First-principles data

V3Te [Pm-3n] by HSE06 hybrid DFT => density of states N(E) averaged over approximately E$_F$ ± 0.4 eV 0.432 states/eV per atom
MoCoGe$_4$ [Pmc2$_1$, no. 26] by r2SCAN+rVV10 => density of states N(E) averaged over approximately E$_F$ ± 0.4 eV 0.382 states/eV per atom
ordered Ba$_{0.5}$Sr$_{0.5}$Ni$_2$Zn$_3$ [Amm2, no. 38] by DFT (PBEsol) => density of states N(E) averaged over approximately E$_F$ ± 0.4 eV 0.563 states/eV per atom, ΔE$_{mix}$ vs. Cmcm SrNi$_2$Zn$_3$ and Cmcm BaNi$_2$Zn$_3$ 4.726 meV per atom
NbMnCoGa [F-43m] by DFT (PBEsol) (remark: doubtful: the average over energy may be far from the value at the Fermi level itself, and can even change the other way) => density of states N(E) averaged over approximately E$_F$ ± 0.4 eV 0.595 states/eV per atom
YRu$_2$Ga$_2$B [P4/mmm, no. 123], neutral Ru$_\text{Ga}$, cell size N$_{atoms}$ = 24 by optB88-vdW => density of states N(E) averaged over approximately E$_F$ ± 0.4 eV 0.484 states/eV per atom
A15 Zr$_3$Au, neutral V$_\text{Au}$, cell size N$_{atoms}$ = 32 by DFT (PBEsol) => density of states N(E) averaged over approximately E$_F$ ± 0.4 eV 1.085 states/eV per atom
CaCu$_6$Sb$_4$ [P3, no. 143], neutral Ca$_\text{Sb}$ (9-fold site), cell size N$_{atoms}$ = 33 by r2SCAN meta-GGA => density of states N(E) averaged over approximately E$_F$ ± 0.4 eV 0.344 states/eV per atom
Ca$_3$Mg$_7$Zn$_4$ [C2/m, no. 12], In$_\text{Mg}$ (3-fold site), substitution level 1/21 by SOGGA => density of states N(E) averaged over approximately E$_F$ ± 0.4 eV 0.547 states/eV per atom
Hf3TaRu2 [P4/mmm], W substituting for Hf (13-fold site), 1 in 12 by vdW-DF-cx => density of states N(E) averaged over approximately E$_F$ ± 0.4 eV 0.626 states/eV per atom
TiIr$_7$ [Fm$\bar{3}$m, no. 225] by HSE06 hybrid DFT => density of states N(E) averaged over approximately E$_F$ ± 0.4 eV 0.531 states/eV per atom
Ti$_3$MoSi$_4$ [Pmmm, no. 47] by r2SCAN+SOC => density of states N(E) averaged over approximately E$_F$ ± 0.4 eV 0.568 states/eV per atom
Y10Ga3As3 [P-62m] by MS2 => density of states N(E) averaged over approximately E$_F$ ± 0.4 eV 0.664 states/eV per atom
TaMo5Mn2Ru4 [I4mm] by HSE06 hybrid DFT => density of states N(E) averaged over approximately E$_F$ ± 0.4 eV 0.743 states/eV per atom
SnPd$_7$Te$_8$ [Cm, no. 8], widely separated impurity pair by MS-PBEl => density of states N(E) averaged over approximately E$_F$ ± 0.4 eV 0.536 states/eV per atom
Zr$_4$V$_3$N$_7$ [R3m, no. 160], Sc$_\text{Zr}$ (site 2 of 4), x_Sc = 8.33% by HSE06 hybrid DFT (remark: doubtful: the cells may differ in a second way, such as a distortion that only some of them made, so their differences needn't come from the stated change) => density of states N(E) averaged over approximately E$_F$ ± 0.4 eV 0.253 states/eV per atom
Y3Mn2Ge7 [Cmmm], Si substituting for Ge (site 2 of 4), 14.3% Si by r2SCAN meta-GGA => density of states N(E) averaged over approximately E$_F$ ± 0.4 eV 0.538 states/eV per atom
RuIrO$_4$ [I4$_1$md, no. 109] by r2SCAN meta-GGA => density of states N(E) averaged over approximately E$_F$ ± 0.4 eV 0.457 states/eV per atom, VRH shear modulus G 107.9 GPa, Hill Young's modulus E$_H$ 288.3 GPa, elastic modulus C$_{11}$ 537.1 GPa, elastic modulus C$_{12}$ 74.78 GPa, elastic modulus C$_{13}$ 207.2 GPa
Ge$_3$Bi$_2$S$_6$ [R3m, no. 160] by HSE06 hybrid DFT => density of states N(E) averaged over approximately E$_F$ ± 0.4 eV 0.145 states/eV per atom
Ir$_4$Si$_5$ [P2$_1$/m, no. 11], Sb$_\text{Ir}$ (next to 3 Ir and 7 Si), substitution level 1/16 by HSE06 hybrid DFT => density of states N(E) averaged over approximately E$_F$ ± 0.4 eV 0.148 states/eV per atom
Ti3NbC2N2 [R3m], P substituting for C (next to 6 Ti), 1 in 8 by r2SCAN meta-GGA => density of states N(E) averaged over approximately E$_F$ ± 0.4 eV 0.361 states/eV per atom
Sc5InAl2 [I4/mcm] by r2SCAN+SOC => density of states N(E) averaged over approximately E$_F$ ± 0.4 eV 0.921 states/eV per atom
ZrNiCuAl [P$\bar{3}$m1, no. 164], Ga$_\text{Al}$ (next to 6 Ni), substitution level 1/8 by HSE03 => density of states N(E) averaged over approximately E$_F$ ± 0.4 eV 0.439 states/eV per atom
CaPtAl$_4$ [P2$_1$/m, no. 11] by HSE06 hybrid DFT => density of states N(E) averaged over approximately E$_F$ ± 0.4 eV 0.266 states/eV per atom
Ti$_2$NbMoSe$_8$ [Cm, no. 8] by r2SCAN meta-GGA (remark: doubtful: the cells may be in different spin or electronic states, so their differences needn't come from the stated change) => density of states N(E) averaged over approximately E$_F$ ± 0.4 eV 0.458 states/eV per atom, maximum local spin moment 0.455 μ_B
NiAl$_3$ (nickel trialuminide) [Pnma, no. 62], Fe$_\text{Al}$ (3-fold site), x_Fe = 2.08% by r2SCAN meta-GGA => density of states N(E) averaged over approximately E$_F$ ± 0.4 eV 0.293 states/eV per atom, spin polarisation in the vicinity of the Fermi level -2.32 %, total spin moment per cell 2.789 μ_B, maximum local spin moment 2.768 μ_B
ordered BaMg$_{0.75}$Zn$_{0.25}$ [P4/mmm, no. 123] by HISS => density of states N(E) averaged over approximately E$_F$ ± 0.4 eV 0.795 states/eV per atom
Ti$_2$VIr [Fm$\bar{3}$m, no. 225] by SOGGA11 => density of states N(E) averaged over approximately E$_F$ ± 0.4 eV 1.357 states/eV per atom, spin polarisation in the vicinity of the Fermi level -3.82 %, maximum local spin moment 0.166 μ_B
orthorhombic VIr by BLYP => density of states N(E) averaged over approximately E$_F$ ± 0.4 eV 0.744 states/eV per atom
Ti$_6$Ta$_2$Mo [P$\bar{3}$, no. 147] by r2SCAN meta-GGA => density of states N(E) averaged over approximately E$_F$ ± 0.4 eV 1.032 states/eV per atom
BaPtBi3 [P1], La substituting for Ba, 1 in 6 by HSEsol => density of states N(E) averaged over approximately E$_F$ ± 0.4 eV 0.390 states/eV per atom
ordered SnSi$_{2.5}$Ge$_{2.5}$C [P1, no. 1] by HISS => density of states N(E) averaged over approximately E$_F$ ± 0.4 eV 0.073 states/eV per atom
Y$_3$C [Immm, no. 71] by HSE06 hybrid DFT => density of states N(E) averaged over approximately E$_F$ ± 0.4 eV 0.813 states/eV per atom, VRH shear modulus G 39.46 GPa, Hill Young's modulus E$_H$ 96.60 GPa, Hill-averaged Poisson ratio 0.224, isotropic aggregate V$_P$ 4.975 km/s, aggregate shear-wave velocity V$_S$ 2.966 km/s